the reaction SiH2I2* → SiH2I* + I* on Si-terminated tetragonal WSi2(112) precovered with 14.5 Si per nm² (1.24 nm² cell) was studied in rev-vdW-DF2 (remark: the barrier may be far too high, as the path may not begin at the reactant's lowest pose; the search may have missed a lower arrangement of the layer), where its Si-I bond length in the transition state (breaking bond) equals 2.56 Å, its imaginary frequency of the transition state (magnitude, rigid slab) equals 69 cm-1, its net Bader charge of the adsorbate at the transition state equals -0.01 e and its ZPVE correction to the forward barrier height equals -0.01 eV. Within rev-vdW-DF2, the band of the symmetric C-H stretch of CH3 bonded to Si (3 modes per cell) at the reacting site before the step O-SiMe3* + MgCp2 → O-Mg(C5H5)* + Si(C5H5)Me3 (earlier: SiMe3(NMe2) binds at O-H and loses NMe2 as HNMe2) on alpha-cristobalite SiO2 (101) surface carrying 4.9 × 10¹⁴ single silanols/cm² (1.6 nm² supercell) is found to have an average length of the stretching bonds of 1.103 Å. Within r²SCAN+rVV10, the reaction N-Ta(NtBu)(NEt2)2* + NH2 → N-Ta(NtBu)(NEt2)(NEtCHMe)* + NH3 (hydrogen abstraction by a radical; following N-H* + Ta(NtBu)(NEt2)3 → N-Ta(NtBu)(NEt2)2* + HNEt2; the grafted Ta is bonded to one N of the surface) on θ-TaN(0001), with a full layer of NH in the places of the next N (surface cell area 0.89 nm²) (remark: not checked against measurements) is found to have an activation energy from the adsorbed state of 0.03 eV. the product complex of the gas-phase protolysis Ti(N(CH3)2)3Cp + N2H4 → Ti(N(CH3)2)2(NH2NH)Cp + HN(CH3)2 (singlet) was studied in ωB97X-D3(BJ), where its scissile Ti–N bond distance equals 3.99 Å, its Mayer bond order (MBO) of the Ti–N bond cleaved during the reaction equals 0.03, its scissile H–N bond distance equals 3.15 Å, its Mayer bond order (MBO) of the H–N bond cleaved during the reaction equals 0.00, its r_Ti–N (bond formed during the reaction) equals 1.94 Å and its MBO(Ti–N) for the bond formed during the reaction equals 1.44. Within r²SCAN-D4//ωB97X-D3(BJ), the vapor-phase oxidative addition (OA) step PtCl2(CO) + HF → PtHCl2F(CO) (remark: the same calculation in ωB97M-V missed its lab check on activation energies) is found to have an enthalpic barrier at 298 K from infinitely separated reactants along the singlet reaction path of 81.5 kJ/mol. Within PBEsol, Y-doped tetragonal (P42/nmc) HfO2 with Y on 12.5% of cation sites and compensating vacancies on 3.12% of O sites (on a (001) polar-phase template at +2% epitaxial strain, in its own energetically favored orientation, one Hf28Y4O62 quasirandom configuration) (remark: not checked against measurements; the tetragonal cell is distorted, and is tetragonal only on average) is found to have a pseudocubic lattice parameter, shortest axis of 5.076 Å, an intermediate pseudo-cubic cell parameter of 5.156 Å and a largest of the three pseudocubic cell lengths of 5.344 Å. The reaction O-WF5* + H2O → O-WF4(OH)* + HF (co-reactant's ligand exchange; following O-H* + WF6 → O-WF5* + HF; the grafted W is bonded to one O of the surface) on hydroxylated α-phase Al2O3(0001) at 15.3 bridging OH per nm² (1.37 nm² surface cell) was studied in r²SCAN+rVV10 (remark: charges from the smooth valence density), where its net Bader charge of the reacting W at the TS equals 3.26 e, its net Bader charge of the reacting F at the TS equals -0.77 e, its net Bader charge of the reacting O at the TS equals -1.25 e and its net Bader charge of the reacting H at the TS equals 0.70 e. Within HISS, a Bi-on-Si substitution (Bi_Si) in sinoite (disilicon dinitride oxide) (M_tot = 0 μ_B at q = +1, M_tot = 1 μ_B at q = 0) (remark: such values missed their lab check) is found to have a full width at half maximum of the emission band at 0 K for electron capture at charge +1 of 0.53 eV and a 0 K emission peak width (FWHM) for capture of a VBM hole by the 0 charge state of 0.56 eV. the aqueous conversion of [Sn(C2H9N2)(OH)(H2O)3]²⁺ (roughly square pyramidal, singlet, ligand bound by 1 amine N, protonated at amine N) to [Sn(C2H9N2)(OH)(H2O)2]²⁺ (seesaw, singlet, ligand bound by 1 amine N, protonated at amine N) (balanced by liquid water; ligand, in any protonation state: ethylenediamine) was studied in LC-ωPBE-D3(BJ)/SMD//B3LYP-D4 with no outer waters (remark: not checked against measurements), where its standard Gibbs energy change at 25 °C equals -10.9 kJ/mol. An O atom (bonded to 2 Ga and 1 Zn; 3.80 Å from the defect) at an O vacancy (charge +2; the missing O was bonded to 2 Ga and 1 Zn; nearest metals Zn at 1.7 Å, Ga at 2.2 Å, Ga at 2.6 Å, Ga at 3.1 Å and Zn at 3.1 Å) in amorphous Ga-Zn oxide (Ga:Zn = 2:1) was studied in HSE06 on r²SCAN geometries (remark: such values missed their lab check; a learned potential made the glass; includes a lasting rearrangement of the glass), where its ¹⁷O quadrupole coupling constant (C_Q) equals 4.94 MHz. Within r2SCAN, a Ga atom (bonded to 4 O; 3.03 Å from the defect) at an O vacancy holding two H (charge 0; as two H on metals; the missing O was bonded to 3 Ga; nearest metals Ga at 2.1 Å, Ga at 2.3 Å, Ga at 2.9 Å, Zn at 3.0 Å and Ga at 3.2 Å) in a-InGaZnO (In:Ga:Zn = 1:4:1) (remark: such values missed their lab check; a learned potential made the glass; includes a lasting rearrangement of the glass) is found to have a C_Q(⁷¹Ga) of -17.6 MHz and an asymmetry parameter of the nuclear quadrupole interaction of 0.37. Within HSE06, H interstitial near the interface of SiO2 on both c-plane faces of 4H-SiC (model no. 3) (2.4 Å into the amorphous SiO2 from interface 2, the C face, (000-1), of 4H-SiC against SiO2, bonded to 1 O at charge +1, bonded to 1 O at charge -1, Fermi level at the VBM of 4H-SiC, against H2 molecules) (remark: one site in one model; its depth differs with its charge; not checked against measurements) is found to have a ΔHf (q = +1) of -0.93 eV.